DFT results

r2SCAN run on In3 Ru1 Sc4 [P4/mmm, No. 123] finished: nearest-neighbour Sc–Ru distance = 2.77 angstrom, nearest-neighbour Sc–In distance = 3.09 angstrom
r2SCAN run on Co3 Ge1 Y2 [R-3m, No. 166] finished: nearest-neighbour Co–Co distance = 2.55 angstrom, nearest-neighbour Co–Ge distance = 2.65 angstrom, nearest-neighbour Y–Co distance = 2.99 angstrom
r2SCAN run on Er3 Ge13 Rh4 [Pm-3n, No. 223] finished: nearest-neighbour Rh–Ge distance = 2.47 angstrom, nearest-neighbour Ge–Ge distance = 2.61 angstrom, nearest-neighbour Er–Ge distance = 3.09 angstrom
r2SCAN run on Nb1 Rh1 Zn2 [Pmmn, No. 59] finished: nearest-neighbour Zn–Zn distance = 2.55 angstrom, nearest-neighbour Nb–Rh distance = 2.57 angstrom
r2SCAN run on Zr2Co2Al [P4/mbm] finished: nearest-neighbour Co–Co distance = 2.37 angstrom, nearest-neighbour Zr–Co distance = 2.60 angstrom, nearest-neighbour Co–Al distance = 2.81 angstrom
r2SCAN run on In1 O6 Rb3 Y2 [C2/m, No. 12] finished: nearest-neighbour In–O distance = 2.26 angstrom, nearest-neighbour Y–O distance = 2.30 angstrom, nearest-neighbour Rb–O distance = 2.87 angstrom
r2SCAN run on Lu3 O7 Sb1 [P-1, No. 2] finished: nearest-neighbour Sb–O distance = 1.95 angstrom, nearest-neighbour Lu–O distance = 2.14 angstrom
r2SCAN run on Mg3 Pt2 Zr1 [Pmc21, No. 26] finished: nearest-neighbour Mg–Pt distance = 2.62 angstrom, nearest-neighbour Zr–Pt distance = 2.72 angstrom
r2SCAN run on AgGa3Cr8Se16 [P-4m2] finished: nearest-neighbour Ga–Se distance = 2.45 angstrom, nearest-neighbour Cr–Se distance = 2.50 angstrom, nearest-neighbour Ag–Se distance = 2.58 angstrom
r2SCAN run on In1 Ru4 Zr5 [P4/mmm, No. 123] finished: nearest-neighbour Zr–Ru distance = 2.80 angstrom, nearest-neighbour Zr–In distance = 3.15 angstrom
r2SCAN run on Au2 Mo1 Pd2 [P-3m1, No. 164] finished: nearest-neighbour Mo–Pd distance = 2.73 angstrom, nearest-neighbour Au–Au distance = 2.81 angstrom
r2SCAN run on Cu1 Mg2 Pd5 [Pbam, No. 55] finished: nearest-neighbour Pd–Cu distance = 2.57 angstrom, nearest-neighbour Mg–Pd distance = 2.67 angstrom
r2SCAN run on La12 Pt5 Ru2 [C2/m, No. 12] finished: nearest-neighbour La–Ru distance = 2.73 angstrom, nearest-neighbour La–Pt distance = 2.86 angstrom
r2SCAN run on Ba2 O8 V2 Zn1 [P21/c, No. 14] finished: nearest-neighbour V–O distance = 1.67 angstrom, nearest-neighbour Zn–O distance = 1.94 angstrom, nearest-neighbour Ba–O distance = 2.63 angstrom
r2SCAN run on La3Ag4Al4 [Immm] finished: nearest-neighbour Ag–Al distance = 2.60 angstrom, nearest-neighbour La–Al distance = 3.35 angstrom, nearest-neighbour La–Ag distance = 3.36 angstrom
r2SCAN run on Co3 Cu1 S8 Sn2 [Imm2, No. 44] finished: nearest-neighbour Cu–S distance = 2.28 angstrom, nearest-neighbour Co–S distance = 2.29 angstrom, nearest-neighbour Sn–S distance = 2.51 angstrom
r2SCAN run on N1 Pt1 Ti3 [Cmcm, No. 63] finished: nearest-neighbour Ti–N distance = 2.08 angstrom, nearest-neighbour Ti–Pt distance = 2.64 angstrom
r2SCAN run on Ta2Co5ZnB2 [P4/mbm] finished: nearest-neighbour Co–B distance = 2.05 angstrom, nearest-neighbour Co–Zn distance = 2.47 angstrom, nearest-neighbour Ta–B distance = 2.47 angstrom
r2SCAN run on La2Pt4GaAs3 [P-4m2] finished: nearest-neighbour Pt–As distance = 2.48 angstrom, nearest-neighbour Pt–Ga distance = 2.53 angstrom, nearest-neighbour La–As distance = 3.31 angstrom
r2SCAN run on Hf3 Mg1 N6 Zr2 [C2/m, No. 12] finished: nearest-neighbour Hf–N distance = 2.20 angstrom, nearest-neighbour Mg–N distance = 2.26 angstrom, nearest-neighbour Zr–N distance = 2.30 angstrom
r2SCAN run on Cu1 Mg2 Pd6 [P42/mnm, No. 136] finished: nearest-neighbour Pd–Cu distance = 2.57 angstrom, nearest-neighbour Mg–Pd distance = 2.66 angstrom
r2SCAN run on Na2 S5 U2 [Cmce, No. 64] finished: nearest-neighbour U–S distance = 2.70 angstrom, nearest-neighbour Na–S distance = 2.84 angstrom
r2SCAN run on Au1 Pt3 [R-3m, No. 166] finished: nearest-neighbour Au–Au distance = 2.80 angstrom, nearest-neighbour Pt–Pt distance = 2.80 angstrom
r2SCAN+U run on C4 Co3 O12 Pb1 [R32, No. 155] finished: nearest-neighbour C–O distance = 1.28 angstrom, nearest-neighbour Co–O distance = 2.04 angstrom, nearest-neighbour Pb–O distance = 2.51 angstrom